Calculated properties

1. ordered ReS1.25Se0.75 (P3m1): WC mean density of states in a window of roughly ±0.4 eV centred on EF 0.745 states/eV per atom
2. Ag6AsPO8 (P23), at 8 GPa: PBE+D3 (remark: doubtful) mean density of states in a window of roughly ±0.4 eV centred on EF 0.069 states/eV per atom
3. Ir2NiAg2Cu7 (Pmm2): DFT (PBE) mean density of states in a window of roughly ±0.4 eV centred on EF 0.656 states/eV per atom
4. delta-molybdenum mononitride (P6_3mc), +2.25% equibiaxial strain in (0001): DFT (PBE) mean density of states in a window of roughly ±0.4 eV centred on EF 0.374 states/eV per atom
5. LiLaVAs2 (Pmmm), alternating spin-up and spin-down (001) planes: DFT (PBEsol) mean density of states in a window of roughly ±0.4 eV centred on EF 0.659 states/eV per atom, largest on-site spin moment 1.823 μ_B, ΔE with respect to the FM-initialized state 22.74 meV per V atom
6. TaSn4S10 (P-3m1): DFT (r2SCAN) mean density of states in a window of roughly ±0.4 eV centred on EF 0.160 states/eV per atom
7. PtSb4 (Ccce): DFT (PBEsol) mean density of states in a window of roughly ±0.4 eV centred on EF 0.553 states/eV per atom
8. TiMo2N3 (P-3m1), +6.75% [0001]/[11-20] shear strain: RPBE mean density of states in a window of roughly ±0.4 eV centred on EF 0.415 states/eV per atom
9. Mo3ReS8 (Pmm2): PBE+D3(BJ) mean density of states in a window of roughly ±0.4 eV centred on EF 0.242 states/eV per atom
10. Zr3Al3C5 (P6_3/mmc), uniaxial strain ∥ [0001]: +1%: DFT (PBEsol) mean density of states in a window of roughly ±0.4 eV centred on EF 0.094 states/eV per atom, energy relative to the unstrained structure 1.229 meV/atom, uniaxial tensile stress (negative in compression) 3.286 GPa
11. MoReS4 (Pmma), uniaxial strain ∥ [010]: +3%: DFT-LDA (remark: doubtful) mean density of states in a window of roughly ±0.4 eV centred on EF 0.458 states/eV per atom
12. Ca3CdCu2O6 (P2/m): DFT-LDA mean density of states in a window of roughly ±0.4 eV centred on EF 0.131 states/eV per atom
13. In3B3P5As (P3m1), uniaxial strain ∥ [0001]: -1%: DFT (PBE) mean density of states in a window of roughly ±0.4 eV centred on EF 0.114 states/eV per atom, energy relative to the unstrained structure 1.305 meV/atom, uniaxial tensile stress (negative in compression) -2.217 GPa
14. Sn2GePb (Pm): DFT (PBE) mean density of states in a window of roughly ±0.4 eV centred on EF 0.206 states/eV per atom
15. Zr3CN2 (C2/m): AM05 mean density of states in a window of roughly ±0.4 eV centred on EF 0.279 states/eV per atom
16. SrScCu10 (P6/mmm): DFT (r2SCAN) mean density of states in a window of roughly ±0.4 eV centred on EF 0.467 states/eV per atom